{"compound": "Cs4Cu2SbBi", "space_group": "Amm2", "system": "substitutional Hg impurity at the Cu site, 1 in 8", "method": "r²SCAN+rVV10", "remark": "doubtful: the cells may be in different spin or electronic states, so their differences needn't come from the stated change", "theoretical width of the largest electronic gap close to E_F [eV]": 0.800, "theoretical highest occupied to lowest unoccupied eigenvalue gap [eV]": 0.000}
{"compound": "InSeS", "space_group": "P2_1/c", "method": "SOGGA11", "theoretical width of the largest electronic gap close to E_F [eV]": 1.775, "theoretical highest occupied to lowest unoccupied eigenvalue gap [eV]": 1.775}
{"compound": "TiSi2C3", "space_group": "P3m1", "system": "substitutional Hf impurity at the Ti site, 1 in 9", "method": "MGGAC", "theoretical width of the largest electronic gap close to E_F [eV]": 1.541, "theoretical highest occupied to lowest unoccupied eigenvalue gap [eV]": 1.541}
{"compound": "Rb2KAu3Bi2", "space_group": "R-3m", "system": "substitutional Te impurity at the Bi site, 1 in 8", "method": "r²SCAN", "theoretical width of the largest electronic gap close to E_F [eV]": 0.482, "theoretical highest occupied to lowest unoccupied eigenvalue gap [eV]": 0.000}